Simulation summary

When In6TeSe2S3 in P3m1 (-3% uniaxial strain along [11-20], other dimensions held) is calculated with HSE06+D3, the mean distance to the nearest neighbour is 2.595 Å, the shortest distance from In to its first shell of neighbours is 2.526 Å and the longest distance from In to its first shell of neighbours is 2.793 Å. We ran PBEsol on ordered Mg0.25Zn0.75Se0.25Te0.75 in R3m (at the lattice parameters of MgCd3SeTe3) and found that its mean distance to the nearest neighbour is 2.704 Å and its mean distance from the Zn site to its 4 nearest neighbours is 2.743 Å. When CaNi5 in P6/mmm (on the lattice of GdNi5) is calculated with PBEsol, the mean distance to the nearest neighbour is 2.462 Å and the mean distance from the Ca site to its 18 nearest neighbours is 2.997 Å. We ran r2SCAN on PdSc3 in Cmcm (at the lattice parameters of Sc3Ni) and found that its mean distance to the nearest neighbour is 2.709 Å and its mean distance from the Pd site to its 6 nearest neighbours is 2.711 Å. We ran PBEsol on CrN in I4/mmm (-3% strain along [100], no Poisson relaxation) and found that its mean distance to the nearest neighbour is 2.009 Å, its shortest distance from Cr to its first shell of neighbours is 2.009 Å and its longest distance from Cr to its first shell of neighbours is 2.029 Å. When Mn2Ge in P63/mmc (-3% uniaxial strain along [0001], other dimensions held) is calculated with PBEsol, the mean distance to the nearest neighbour is 2.390 Å, the shortest distance from Ge to its first shell of neighbours is 2.376 Å and the longest distance from Ge to its first shell of neighbours is 2.666 Å. When CdCr2C in R3m (at the lattice parameters of Cr2AlC) is calculated with r2SCAN, the mean distance to the nearest neighbour is 2.111 Å and the mean distance from the Cd site to its 12 nearest neighbours is 2.767 Å. When VMo2Si2 in P4/mbm (+2.4% (001) biaxial strain, out-of-plane dimension fixed) is calculated with r2SCAN, the mean distance to the nearest neighbour is 2.525 Å, the shortest distance from V to its first shell of neighbours is 2.577 Å and the longest distance from V to its first shell of neighbours is 2.577 Å. When AlNi6Mo5 in Immm (at the lattice parameters of Fe5Ni6Al) is calculated with PBEsol, the mean distance to the nearest neighbour is 2.441 Å and the mean distance from the Mo site to its 12 nearest neighbours is 2.494 Å. When AuBa2N in Cmcm (+2% (001) biaxial strain, out-of-plane dimension fixed) is calculated with r2SCAN, the mean distance to the nearest neighbour is 2.888 Å, the shortest distance from N to its first shell of neighbours is 2.745 Å and the longest distance from N to its first shell of neighbours is 2.869 Å. We ran r2SCAN+D3(BJ) on LuSe5 in Cmcm (+3% biaxial strain in the (010) plane, other dimensions held) and found that its mean distance to the nearest neighbour is 2.634 Å, its shortest distance from Se to its first shell of neighbours is 2.399 Å and its longest distance from Se to its first shell of neighbours is 3.029 Å. We ran HSE06 on Pb2SnS3 in Pmmn (+1% biaxial strain in the (001) plane, other dimensions held) and found that its mean distance to the nearest neighbour is 2.700 Å, its shortest distance from Pb to its first shell of neighbours is 2.764 Å and its longest distance from Pb to its first shell of neighbours is 3.365 Å. We ran r2SCAN on Sn2MoHfS8 in C2/m (+1.6% (001) biaxial strain, out-of-plane dimension fixed) and found that its mean distance to the nearest neighbour is 2.493 Å, its shortest distance from Hf to its first shell of neighbours is 2.548 Å and its longest distance from Hf to its first shell of neighbours is 2.555 Å. When NaLiGeTeO6 in R3 (+2% biaxial strain in the (0001) plane, other dimensions held) is calculated with HSE06, the mean distance to the nearest neighbour is 1.958 Å, the shortest distance from Li to its first shell of neighbours is 1.962 Å and the longest distance from Li to its first shell of neighbours is 1.962 Å. When SnTaHfS6 in P3m1 (at the lattice parameters of HfTaSnSe6) is calculated with r2SCAN+D3(BJ), the mean distance to the nearest neighbour is 2.558 Å and the mean distance from the S site to its 3 nearest neighbours is 2.558 Å. When Ir2Rh4Al3Cd3 in Pmmm (on the lattice of Ir2Rh4Al3Ga3) is calculated with r2SCAN, the mean distance to the nearest neighbour is 2.553 Å and the mean distance from the Cd site to its 8 nearest neighbours is 2.674 Å. We ran PBEsol on AgPtF4 in C2/m (remark: doubtful) and found that its mean distance to the nearest neighbour is 2.007 Å, its lattice constant a is 7.162 Å, its lattice constant b is 6.652 Å, its lattice constant c is 3.846 Å, its β of the conventional cell is 97.99 ° and its mean distance from the Pt site to its 6 nearest neighbours is 2.184 Å. When ordered Cd0.2Zn0.8Se0.6Te0.4 in Cm (+1.6% (001) biaxial strain, out-of-plane dimension fixed) is calculated with HSE06, the mean distance to the nearest neighbour is 2.559 Å, the shortest distance from Se to its first shell of neighbours is 2.506 Å and the longest distance from Se to its first shell of neighbours is 2.664 Å. When PbSrF6 in R-3 (at the lattice parameters of SrSnF6) is calculated with PBEsol, the mean distance to the nearest neighbour is 2.120 Å and the mean distance from the Pb site to its 6 nearest neighbours is 2.080 Å. We ran r2SCAN on ordered CaAuAs0.5Sb0.5 in P3m1 (+3% (0001) biaxial strain, out-of-plane dimension fixed) and found that its mean distance to the nearest neighbour is 2.895 Å, its shortest distance from Sb to its first shell of neighbours is 2.709 Å and its longest distance from Sb to its first shell of neighbours is 2.709 Å. When ordered Mg0.5Cd0.5S0.5Se0.5 in R3m (+1.5% strain along [0001], no Poisson relaxation) is calculated with HSE06, the mean distance to the nearest neighbour is 2.544 Å, the shortest distance from Mg to its first shell of neighbours is 2.468 Å and the longest distance from Mg to its first shell of neighbours is 2.598 Å. When MnNa2RbO4 in I-4 (at the lattice parameters of RbNa2ReO4) is calculated with HSE06, the mean distance to the nearest neighbour is 2.015 Å and the mean distance from the Mn site to its 4 nearest neighbours is 1.686 Å. We ran r2SCAN on Cu3TaTi2 in Cmmm (at the lattice parameters of Ti2TaAl3) and found that its mean distance to the nearest neighbour is 2.792 Å and its mean distance from the Cu site to its 12 nearest neighbours is 2.838 Å. We ran HSE06 on CuNa5O2Te in P4/mmm (under +3.6% shear between [100] and [001]) and found that its mean distance to the nearest neighbour is 2.271 Å, its shortest distance from Na to its first shell of neighbours is 2.358 Å and its longest distance from Na to its first shell of neighbours is 2.419 Å.